* aqueous conversion of [VO(OH)3(H2O)]⁻ (distorted trigonal bipyramidal, doublet) to [VO(OH)3]⁻ (tetrahedral, doublet), balanced by liquid water: PBE0-D3(BJ)/SMD//B3LYP-D4 with no outer waters (remark: not checked against measurements) standard Gibbs energy change at 25 °C 3.6 kJ/mol
* splitting of Mo(CH3)Cl* into co-products MoCl* and CH3* on the (110) face of molybdenum: harmonic transition-state theory on rev-vdW-DF2 (remark: this method missed its lab check on barriers) log10 of the forward rate constant in s⁻¹ (200 °C) 4.1, log10 of the forward rate constant in s⁻¹ (300 °C) 5.6, log10 of the forward rate constant in s⁻¹ (400 °C) 6.6, log10 of the backward rate constant in s⁻¹ (300 °C, per site at unit coverages) 6.3
* w-aluminum nitride, lanthanum substituting for aluminum (La(Al)), neutral: PBEsol (partly with r2SCAN force constants) + T-matrix (remark: not checked against measurements; from a small supercell, whose images affect the defect strongly) resonant phonon-scattering frequency 2.5 THz
* gas-phase dissociation Ga(C5Me5)Me → GaMe + C5Me5: r2SCAN-D4//ωB97X-D3(BJ) (remark: not checked against measurements) bond dissociation energy at 0 K 1.14 eV
* 4H-SiC(0001), with one H on each top Si atom, after adsorbing 24.4 O per nm², 0.98 nm² cell: HSE06//r2SCAN+rVV10 (remark: a rebuilt layer, which a real surface needn't reach; on the hexagonally stacked one of this polytype's two terraces; r2SCAN+rVV10 missed its lab check on level shifts) highest occupied level of the slab's upper half (relative to vacuum) -6.17 eV, lowest unoccupied level of the slab's upper half (relative to vacuum) -2.62 eV
* Al(N(CH3)2)2 + ScBr3 → Al(N(CH3)2)2Br + ScBr2 (all species adsorbed, Al3Sc(111), Al/Sc termination): r2SCAN+rVV10//rev-vdW-DF2 (remark: the same calculation in rev-vdW-DF2 missed its lab check; the top lies below the separated reactants or products) activation barrier from the separately adsorbed reactants 0.45 eV
* fluorine incorporated in place of oxygen in an amorphous oxide of In, Ga and Zn in the atomic ratio 1:3:2, charge +1, as a fluoride ion, with F bonded to Ga at 1.92 Å, Ga at 2.14 Å, In at 2.62 Å: DFT-r2SCAN (remark: a learned potential made the glass) highest harmonic wavenumber of the defect's atoms, with the host held 423 cm-1, Bader charge of that F -0.82 e
* O adatom on clean Ni(100), coverage 1.04 per nm²: r2SCAN+rVV10 shortest bond from adsorbate O to surface Ni 1.94 Å
* GaAs (F-43m) with Sn on 3.12% of the Ga sites (6.9×10²⁰ cm⁻³), periodic array of neutral dopants, at the undoped r2SCAN lattice, no spin-orbit coupling: LAK on r2SCAN geometries (remark: not checked against measurements) dopant scattering potential for electrons (rms matrix element times cell volume, between states 0.96 Å⁻¹ apart and 0.42 eV from the band edge) 49 eV Å³
* decomposition of adsorbed Al(acac)(CH3CH(CH2)CH3)2 to adsorbed Al(acac)(CH3CH(CH2)CH3) and adsorbed CH3CH(CH2)CH3 on the Al/Ir-terminated (110) surface of IrAl, acac: acetylacetonate: r2SCAN+rVV10//rev-vdW-DF2 (remark: this method puts whole depositions too far uphill) reaction energy (each species adsorbed separately) -1.14 eV
* Cl/Si(001)-(2×1), reaction SiCl2(g) + Cl* → SiCl3* (insertion in a surface bond) at a surface Ge atom next to Ge, 2.36 nm² cell: ωB97M-V//r2SCAN+rVV10 (remark: not checked against measurements) adsorption energy before reaction (negative if bound) -0.34 eV, reaction energy (from the separated reactants to the product) -1.92 eV
* gaseous W(O)Me2, name: dimethyloxotungsten: CCSD(T)//ωB97X-D3(BJ) (remark: not checked against measurements) anion vertical detachment energy 1.22 eV
* H interstitial in an amorphous Ga-Zn mixed oxide (Ga:Zn = 5:1 by moles of metal), 174-atom sample no. 4, Fermi level at the conduction band minimum, against ½H2: DD-PBE0 (remark: a learned potential made the glass; not checked against measurements) formation energy at the most stable site (charge +1) 0.06 eV, formation energy at the most stable site (charge -1, counting only the hydride at -1) -0.26 eV
* beta-Ga2O3 (C2/m), interstitial O next to interstitial O, charge -2, Ci symmetry, local vibrational mode: the only one, mainly a stretch of O-O: PBEsol at r2SCAN's lattice (remark: its lab check passed, but had no case like this) harmonic wavenumber 1003 cm-1
* clean (111) surface of rhodium, surface Rh atom (bonded to H and 9 Rh, and to C of the adsorbate; level with the adsorbate-free surface's top heavy atom; one of 2 alike) beside reacted GaEt3 (split into C2H5Ga (on Rh) and 2 × C2H5 (on Rh)), coverage 1.01 per nm²: r2SCAN ΔSCF on r2SCAN+rVV10 geometries (remark: its lab check passed, but had no case like this; other products may be lower) core-level Rh 3d5/2 binding energy (from the Fermi level, calibrated to one measured line) 306.97 eV, core-level Rh 3d5/2 binding-energy shift (relative to the substrate's own line) -0.24 eV, initial-state part of the Rh 3d5/2 shift (relative to the substrate's own line) -0.33 eV, final-state (screening) part of the Rh 3d5/2 shift (relative to the substrate's own line) 0.09 eV
* bare, unpassivated amorphous Al2O3, Cl atom (bonded to Hf, and to Al of the surface; one of 2 alike) of intact adsorbed HfCl4, coverage 0.90 per nm²: PBEsol ΔSCF on r2SCAN+rVV10 geometries (remark: its lab check passed, but had no case like this; one small patch, and a learned potential made the glass; at best metastable, as a reacted form is lower) core-level Cl 2p3/2 binding energy (from the vacuum level of the adsorbate-free surface, calibrated to one measured line) 205.38 eV
* gallium(III) arsenide (F-43m), As-site Sn at the (111) ESF, charge -1, relative to its site in the bulk on the polar fault's lower-energy side: PBEsol on rescaled r2SCAN geometries (VASP) (remark: not checked against measurements; uncertain by about 0.005 eV from the potential step across the fault) site energy (1.2 Å from the fault's middle towards the cation face, in cubic stacking) 0.006 eV, site energy (2.0 Å from the fault's middle towards the anion face, in hexagonal stacking) -0.005 eV
* hydroxylated wurtzite ZnO(0001), with 5.6 bridging OH per nm², C atom (bonded to 3 H and O) of intact adsorbed MeOH, coverage 0.92 per nm²: HSE06 ΔSCF on r2SCAN+rVV10 geometries (remark: the slab has an unscreened polarization field; the slab's own field lowers the top's lines by roughly 0.2 eV against the substrate's; a bond of the surface opens) core-level C 1s binding energy (from the vacuum level of the adsorbate-free surface, calibrated to one measured line) 290.34 eV
* fcc Cu Σ11 (113)[1-10] symmetric tilt GB with Ti at the boundary, substituting for Cu, 4.72 solute atoms per nm²: LAK + Landauer transport (remark: the same calculation in r2SCAN missed its lab check on pure metals' clean boundaries; may not be converged) specific resistance added to the clean boundary's 0.695 fΩ m², specific resistance 0.762 fΩ m², mean electron reflection probability 46.3 %, Landauer conductance per area 0.6077 ×10¹⁵ S/m²
* symmetric tilt grain boundary in hcp Ru with tilt axis [1-100] and grain boundary plane (22-49): r2SCAN + Landauer transport (remark: this method missed its lab check; may not be converged) specific resistance 0.691 fΩ m², mean electron reflection probability 54.9 %, Landauer conductance per area 0.7952 ×10¹⁵ S/m²
* IGZO (P2/m), selenium substituting for oxygen (Se(O)), Ga and Zn ordered in rows, charge +3, spin 1/2, on the O site with 1 Ga and 3 In at a mean 2.15 Å, about C1 symmetry, nucleus: O with 1 Se at 1.84 Å, 1 Ga at 1.93 Å and 1 Zn at 2.11 Å, 1.84 Å from the atom with the most spin: r2SCAN on HSE06 geometries (remark: this charge is never the stable one) quadrupole coupling eQVzz/h of ¹⁷O -7.27 MHz, net spin on the atom (in its Voronoi cell) 0.040 electrons
* free pair of neutral phosphorus and molybdenum atoms, lowest electronic state found, head-on collision, by centre-of-mass energy: scalar-relativistic r2SCAN (remark: not checked against measurements) distance of closest approach (at 1000 eV) 0.529 Å, distance of closest approach (at 3000 eV) 0.3581 Å
* amorphous Si3N4 surface with 4.3 NH2 nm⁻² and 4.3 NH nm⁻², Mo(CO)6 adsorbed on a full inhibitor layer of pivalic acid (bound by tBuCOOH + NH2* → C5H9O2* + NH3; 3.4 per nm²), less one molecule per cell,, 1.16 nm² cell, gas at 10 Pa: transition-state theory on ωB97M-V//r2SCAN+rVV10 (remark: not checked against measurements; one patch of a glass that a learned potential made; the slab has a lower form; with estimated vibrations) log10 of the equilibrium fractional coverage by the intact molecule, ignoring reactions (250 °C) -7.0
* amorphous multicomponent oxide with In, Ga and Zn cations in a mole ratio of 2:1:3, In atom (bonded to 5 O; to 6 O without the defect; 2.45 Å from the defect) at an O vacancy (charge 0; the missing O was bonded to 2 In, 1 Ga and 1 Zn; nearest metals Ga at 1.7 Å, In at 2.1 Å, In at 2.4 Å, Zn at 2.7 Å and Zn at 2.9 Å): LAK on r2SCAN geometries (remark: such values missed their lab check, which had only other elements; a learned potential made the glass; it may ionize in a larger cell) quadrupole coupling C_Q of ¹¹⁵In -251 MHz